* sodium lanthanum titanate (R32, no. 155): DD-r2SCANH with spin-orbit coupling DD-r²SCANH Eg(min. direct) − Eg(fundamental) 0.07 eV
* KAuTe2 (P4/mbm, no. 127): DD-r2SCANH with spin-orbit coupling DD-r²SCANH Eg(min. direct) − Eg(fundamental) 0.33 eV
* CsCuSe (Cmcm, no. 63): DD-r2SCANH with spin-orbit coupling DD-r²SCANH Eg(min. direct) − Eg(fundamental) 0.27 eV
* Li2HgGeSe4 (Pc, no. 7): DD-r2SCANH with spin-orbit coupling DD-r²SCANH Eg(min. direct) − Eg(fundamental) 0.00 eV